1. the reaction Al(CH3CH(CH2)CH3)3* + RuF5* → Al(CH3CH(CH2)CH3)3F* + RuF4* on Al/Ru-terminated RuAl(110): rev-vdW-DF2 (remark: close to its periodic image, so may depend on the cell's size; further bonds break past the saddle) Ru-F distance in the transition state (breaking bond) 2.15 Å, Al-F distance in the transition state (forming bond) 3.04 Å, magnitude of the transition state's imaginary frequency (rigid slab) 129 cm-1, net Bader charge on the adsorbate in the transition state -2.36 e, zero-point correction to the forward barrier 0.01 eV